Simulation summary

## Mn at the grain boundary of a Σ5 (001) twist bicrystal of fcc Rh, substituting for Rh, 1.38 solute atoms per nm²
LDA + Landauer transport results
remark: the same calculation in r2SCAN missed its lab check on pure metals' clean boundaries; what a magnetic solute adds depends strongly on the functional; may not be converged
segregation-induced change in GB specific resistance: 0.033 fΩ m²
areal resistance: 0.453 fΩ m²
R̄: 51.8 %
conductance per area from the Landauer formula: 1.142 ×10¹⁵ S/m²

## substitutional Mn on the Ru site at the Σ5(310)[001] symmetric tilt grain boundary of CsCl-type RuAl, 1.18 solute atoms per nm²
r2SCAN + Landauer transport results
remark: this method missed its lab check on pure metals' clean boundaries; what a magnetic solute adds depends strongly on the functional; may not be converged
segregation-induced change in GB specific resistance: -0.15 fΩ m²
areal resistance: 2.25 fΩ m²
R̄: 74.6 %
conductance per area from the Landauer formula: 0.3320 ×10¹⁵ S/m²

## O-doped (10-11)[1-210] symmetric tilt grain boundary in hcp Ru, interstitial, 1.52 solute atoms per nm²
PBEsol + Landauer transport results
remark: the same calculation in r2SCAN missed its lab check on pure metals' clean boundaries; may not be converged
segregation-induced change in GB specific resistance: 0.148 fΩ m²
areal resistance: 0.432 fΩ m²
R̄: 41.1 %
conductance per area from the Landauer formula: 0.9519 ×10¹⁵ S/m²

## Ti substituting for Si at the asymmetric 82° grain boundary (-1 3 -2)/(-1 0 1) in C54 TiSi2, lowest arrangement found, 9.93 antisite atoms per nm², with a the shortest axis and c the longest
LAK + Landauer transport results
remark: the same calculation in r2SCAN missed its lab check on pure metals' clean boundaries; includes any change in the boundary's own structure; a lower structure may exist; may depend on the cell's size
segregation-induced change in GB specific resistance: 1.36 fΩ m²

## NiAl (CsCl structure) Σ3 (112)[1-10] STGB containing W substituted for Ni, 2.49 solute atoms per nm²
PBEsol + Landauer transport results
remark: the same calculation in r2SCAN missed its lab check on pure metals' clean boundaries; may not be converged
segregation-induced change in GB specific resistance: 0.442 fΩ m²
areal resistance: 0.722 fΩ m²
R̄: 43.1 %
conductance per area from the Landauer formula: 0.5972 ×10¹⁵ S/m²

## nickel on the Co sublattice at the Σ11 (113)[1-10] symmetric tilt grain boundary in fluorite CoSi2, 2.13 solute atoms per nm²
LAK + Landauer transport results
remark: the same calculation in r2SCAN missed its lab check on pure metals' clean boundaries; the solute hardly binds there; the solute's site lies off the boundary plane; may not be converged
segregation-induced change in GB specific resistance: 0.24 fΩ m²
areal resistance: 2.30 fΩ m²
R̄: 64.7 %
conductance per area from the Landauer formula: 0.2811 ×10¹⁵ S/m²

## N at the Σ = 9 (221)[1-10] symmetric tilt grain boundary in fcc Cu, interstitial, 2.61 solute atoms per nm²
LAK + Landauer transport results
remark: the same calculation in r2SCAN missed its lab check on pure metals' clean boundaries
segregation-induced change in GB specific resistance: 0.378 fΩ m²
areal resistance: 0.632 fΩ m²
R̄: 41.8 %
conductance per area from the Landauer formula: 0.6623 ×10¹⁵ S/m²

## interstitial O at the asymmetric 52.2° grain boundary (3 -4 0)/(2 -11 10) (Σ75) in bcc Mo, site ranked 1 of 142 from the most stable by a learned potential, 0.67 solute atoms per nm²
r2SCAN + Landauer transport results
remark: this method missed its lab check on pure metals' clean boundaries
segregation-induced change in GB specific resistance: 0.013 fΩ m²
areal resistance: 0.958 fΩ m²
mean probability of electron backscattering into the (3 -4 0) grain for incidence from that grain: 53.4 %
mean probability of electron backscattering into the (2 -11 10) grain for incidence from that grain: 52.6 %
conductance per area from the Landauer formula: 0.5534 ×10¹⁵ S/m²